Calculated properties

When the reaction O(surface) + 2 HBr(g) → 2 Br(surface) + H2O(g) on initially bare monoclinic WO3(001), after replacing 2.8 O per nm² by 2 Br each (1.08 nm² cell) is calculated with HSE06//r2SCAN+rVV10 (remark: not checked against measurements), the mean differential reaction energy over the range from zero to this coverage is -0.18 eV and the average ΔE of reaction over the coverage range from 1.8 per nm² to the present coverage is -0.18 eV.

We ran r2SCAN on HSE06 geometries on a H–Hf defect pair (Hᵢ–Hf_Al) in wurtzite AlN (space group P6₃mc) (charge -1, spin 1/2, about C1 symmetry, nucleus: Al with 4 N at 1.87 to 1.90 Å, 5.38 Å from the atom with the most spin) and found that its aluminum-27 nuclear quadrupole coupling eQV_zz/h is 2.45 MHz and its site spin magnetisation (Voronoi-cell integration) is 0.009 electrons.

We ran HSE on Li in an interstitial position (Liᵢ) in cubic ZnTe (remark: the guest may have taken a host atom's site; this charge state isn't settled) and found that its shortest Li–Te separation, defect charge -1 is 2.58 Å.

We ran dielectric-dependent r2SCAN hybrid on r2SCAN geometries on Cu substituting for In at the P core of the full 60° dislocation in indium phosphide InP (space group F4̄3m) (Burgers vector 1/2⟨110⟩, line along ⟨110⟩, glide plane (111), core structure: glide set, with a 5/7 ring and a single period, one defect per 16.7 Å of line) (remark: the same calculation in r2SCAN missed its lab check in Si; the core shifts or is rebuilt, so it depends on the defects' spacing; includes the potential of a charged line, which depends on the cell) and found that its binding energy to the dislocation, positive if they attract, Fermi level 63% of the way up the gap, charge +2 at the core and -2 in the bulk is 1.13 eV.